First-principles data

crystal  space group  functional  result
tetragonal BiZrMg  P4/nmm, no. 129  PBEsol+SOC  a-axis resistivity at room temperature 11 micro-ohm cm; electrical resistivity along the c axis at room temperature 230 micro-ohm cm
SrPdCd2  Cmcm  r²SCAN  a-axis resistivity at room temperature 22 micro-ohm cm; 300 K resistivity in the b direction 35 micro-ohm cm; electrical resistivity along the c axis at room temperature 16 micro-ohm cm
hexagonal PtBaSb  P-6m2, no. 187  PBEsol+SOC  a-axis resistivity at room temperature 39 micro-ohm cm; electrical resistivity along the c axis at room temperature 410 micro-ohm cm
orthorhombic Zn3Pr  Pnma, no. 62  r²SCAN  a-axis resistivity at room temperature 91 micro-ohm cm; 300 K resistivity in the b direction 100 micro-ohm cm; electrical resistivity along the c axis at room temperature 83 micro-ohm cm
Nb3Ga2  P4/mbm  r²SCAN  a-axis resistivity at room temperature 26 micro-ohm cm; electrical resistivity along the c axis at room temperature 12 micro-ohm cm
TbAl2Si2  P-3m1  r²SCAN  a-axis resistivity at room temperature 11 micro-ohm cm; electrical resistivity along the c axis at room temperature 110 micro-ohm cm
tetragonal Ga2Rh3Nb  P4/mmm, no. 123  r²SCAN  a-axis resistivity at room temperature 11 micro-ohm cm; electrical resistivity along the c axis at room temperature 9.9 micro-ohm cm
orthorhombic Ti2Ge3Si  C2221, no. 20  r²SCAN  a-axis resistivity at room temperature 13 micro-ohm cm; 300 K resistivity in the b direction 15 micro-ohm cm; electrical resistivity along the c axis at room temperature 14 micro-ohm cm
tetragonal Zn5Rh4Ni  P4/mmm, no. 123  r²SCAN  a-axis resistivity at room temperature 5.0 micro-ohm cm; electrical resistivity along the c axis at room temperature 8.5 micro-ohm cm
orthorhombic Ni4Pr3Ge4  Immm, no. 71  r²SCAN  a-axis resistivity at room temperature 48 micro-ohm cm; 300 K resistivity in the b direction 50 micro-ohm cm; electrical resistivity along the c axis at room temperature 71 micro-ohm cm